First-principles data

1. InAl7N8 (Cm), Si on Al's site, an ordered alloy, on the 4b site with 4 N neighbours at a mean 1.89 Å: r2SCAN with HSE06 band edges + a hydrogenic model with r2SCAN's band mass (remark: the host's gap may be too narrow; this method missed its lab check) (+1/0) charge transition level above the VBM 4.48 eV, (+1/0) charge transition level below the CBM 0.05 eV
2. amorphous InGaZnO4 of low density (5.24 g/cm³), O atom (bonded to 2 In and 2 Zn; 3.68 Å from the defect) at an O vacancy (charge 0; the missing O was bonded to 1 In, 1 Ga and 1 Zn; nearest metals In at 1.4 Å, Ga at 1.4 Å, Zn at 2.6 Å, Zn at 3.4 Å and Zn at 3.5 Å): LAK on r2SCAN geometries (remark: such values missed their lab check; a learned potential made the glass) ¹⁷O C_Q 1.86 MHz
3. gaseous BMeBr2, name: dibromo(methyl)borane: CCSD(T)//ωB97X-D3(BJ) (remark: not checked against measurements) EA_ad 0.40 eV, anion VDE 1.42 eV
4. CFBr₂ → CFBr + Br (gas phase): CCSD(T)//ωB97X-D3(BJ) (remark: not checked against measurements) bond dissociation energy (BDE) at 0 K 1.83 eV